Simulation summary

3C-silicon carbide in F-43m, Mn interstitial (Mn_i), 1E20 defects/cc, defect charge +1, free-carrier scattering off | PBEsol (partly with r²SCAN force constants) + T-matrix and Boltzmann transport (remark: the same calculation in r2SCAN missed its lab check on dopants that give free carriers; the defect's scattering is probably a little low) | mean phonon-defect scattering rate from the force-constant change alone (2 THz) 0.047 ns⁻¹ | mean phonon-defect scattering rate from the force-constant change alone (3 THz) 0.28 ns⁻¹ | mean phonon-defect scattering rate from the force-constant change alone (4 THz) 1.1 ns⁻¹ | mean phonon-defect scattering rate from the force-constant change alone (6 THz) 9.7 ns⁻¹ | mean phonon-defect scattering rate from the force-constant change alone (8 THz) 96 ns⁻¹ | mean phonon-defect scattering rate from the force-constant change alone (12 THz) 120 ns⁻¹